Calculated properties

When an O atom (bonded to 2 In, 1 Ga and 1 Zn; 3.98 Å from the defect) at an O vacancy (charge 0; the missing O was bonded to 2 In, 1 Ga and 1 Zn; nearest metals In at 1.9 Å, Zn at 2.0 Å, Ga at 2.0 Å, In at 2.1 Å and Zn at 3.3 Å) in a-InGaZnO₄ is calculated with DFT (r2SCAN) (remark: such values missed their lab check; a learned potential made the glass), the C_Q (e²qQ/h) of ¹⁷O is -3.08 MHz and the electric-field-gradient (EFG) asymmetry η is 0.61.